Computed values

Sn3Pb5S2Se4Te2 (I4/mmm) | r²SCAN | cell volume per atom 29.5 Å^3/atom
D022 VPd3(100) surface, 5.7 Å thick layer | r²SCAN (remark: not the ground state) | calculated band gap 0.00 eV
monoclinic calcium metatantalate (CaTa2O6) (C2/m), (010) surface plane, 5.7 Å thick layer | r²SCAN | surface energy γ 1.14 J/m2
monoclinic Hg5S3Se2(100) surface (C2), 14.2 Å thick layer | WC (remark: doubtful: it includes the strain energy of another functional's geometry) | surface energy γ 0.40 J/m2
monoclinic Sc6As5Se (C2/m) | r²SCAN | ΔHf -1.70 eV/atom
triclinic In4Sn3O12 (P1), Hg incorporated on the In sublattice (site 3 of 4), 1/8 substitution | TM | net μ_spin per cell 1 μ_B | maximum local spin moment 0.213 μ_B
MgY2Rh3 (P-3m1), (10-10) surface, 8.1 Å film | GGA-PBEsol | work function Φ 3.50 eV
trigonal Cd2Zn2SeTe3 (P3m1), Sb incorporated on the Te sublattice (site 2 of 3), 1/12 substitution | PET-OMat-S (machine-learned potential) | substitution energy E_sub 1.38 eV
monoclinic Ti3NbGe5Si3 (P2) | revTPSS | D(E) averaged from about 0.4 eV below to about 0.4 eV above EF 0.315 states/eV per atom
CsMg4As3 (P4/mmm), S substituting for As (8-fold site), 1 in 12 | GGA-PBEsol | substitution energy E_sub -0.03 eV
monoclinic ZnYInGeN4 (C2) | GGA-PBEsol | cell volume per atom 13.9 Å^3/atom
Sc6Zn2Cd3Si (Amm2) | r²SCAN | cell volume per atom 20.0 Å^3/atom
monoclinic InGaAlN3 (Cc), Cd incorporated on the In sublattice, 1/6 substitution | DFT-LDA (remark: doubtful: it includes the strain energy of another functional's geometry) | substitution energy E_sub 2.46 eV
Fe2Zr3Si4, (010) thin film, ca. 8 Å thick, in the ordered crystal's own setting | r²SCAN (remark: doubtful) | work function Φ 4.27 eV
Sn3Ge3Se2S2Te2 (Cm) | GGA-PBEsol | ΔHf -0.29 eV/atom
tetragonal Pd7AlGe2 (I4/mmm), As incorporated on the Ge sublattice, 1/6 substitution | WC | D(E) averaged from about 0.4 eV below to about 0.4 eV above EF 0.324 states/eV per atom